First-principles data

Within r2SCAN+rVV10, single-layer WSe2 contacted by In(001) is found to have a unrelaxed work of separation of 0.375 J/m², a spacing of 3.36 Å, a work function of the contact of 4.05 eV and a change of vacuum level on adding the sheet of 0.113 eV. monolayer MoSSe (S side down) on PdBi2 was studied in r2SCAN+rVV10, where its unrelaxed work of separation equals 0.383 J/m², its spacing equals 3.35 Å, its work function of the contact equals 3.81 eV and its change of vacuum level on adding the sheet equals 0.0906 eV. single-layer WS2 contacted by HfN(100) was studied in r2SCAN+rVV10, where its unrelaxed work of separation equals 1.16 J/m², its spacing equals 2.83 Å, its work function of the contact equals 2.27 eV and its change of vacuum level on adding the sheet equals 1.88 eV. Within r2SCAN+rVV10, single-layer TiS3 contacted by NiTe2 is found to have a unrelaxed work of separation of 0.366 J/m², a spacing of 3.22 Å, a work function of the contact of 4.65 eV and a change of vacuum level on adding the sheet of 0.376 eV. Within r2SCAN+rVV10, single-layer MoSe2 contacted by TiN(110) is found to have a unrelaxed work of separation of 1.25 J/m², a spacing of 2.48 Å, a work function of the contact of 3.07 eV and a change of vacuum level on adding the sheet of 1.17 eV. monolayer PtSe2 on Ti(11-20) was studied in r2SCAN+rVV10 (remark: the sheet didn't stay whole), where its unrelaxed work of separation equals 6.99 J/m², its spacing equals 0.982 Å, its work function of the contact equals 3.28 eV and its change of vacuum level on adding the sheet equals 1.95 eV. single-layer MoSSe (Se side down) contacted by Ni(100) was studied in r2SCAN+rVV10, where its unrelaxed work of separation equals 1.44 J/m², its spacing equals 2.17 Å, its work function of the contact equals 5.05 eV and its change of vacuum level on adding the sheet equals 0.192 eV. Within r2SCAN+rVV10, monolayer PtS2 on Ru(0001) (remark: the sheet didn't stay whole) is found to have a unrelaxed work of separation of 2.14 J/m², a spacing of 2.13 Å, a work function of the contact of 5.16 eV and a change of vacuum level on adding the sheet of 0.213 eV. single-layer SnS2 contacted by Td-WTe2 was studied in r2SCAN+rVV10, where its unrelaxed work of separation equals 0.233 J/m², its spacing equals 3.43 Å, its work function of the contact equals 4.68 eV and its change of vacuum level on adding the sheet equals 0.523 eV. Within r2SCAN+rVV10, single-layer MoTe2 contacted by ZrN(100) is found to have a unrelaxed work of separation of 1.14 J/m², a spacing of 3.14 Å, a work function of the contact of 2.20 eV and a change of vacuum level on adding the sheet of 1.94 eV. Within r2SCAN+rVV10, monolayer SnSe2 on AuIn2(111) is found to have a unrelaxed work of separation of 0.816 J/m², a spacing of 2.30 Å, a work function of the contact of 4.24 eV and a change of vacuum level on adding the sheet of 0.830 eV. Within r2SCAN+rVV10, single-layer WS2 contacted by ZrSiS is found to have a unrelaxed work of separation of 0.293 J/m², a spacing of 3.32 Å, a work function of the contact of 4.84 eV and a change of vacuum level on adding the sheet of 0.0597 eV.